DFT results

We ran HSE on B on Al's site next to Be on Al's site in wurtzite AlN in P63mc and found that its ε(-1/0) − E_v is 1.51 eV and its E_c − ε(-1/0) is 4.09 eV. When a vacant aluminum site (VAl) in trigonal Ag₂GaAlO₄ in P3̄m1, trigonal (in equilibrium with the host's decomposition products) is calculated with r2SCAN with HSE06 band edges, the defect formation enthalpy with the Fermi energy at midgap is 4.65 eV.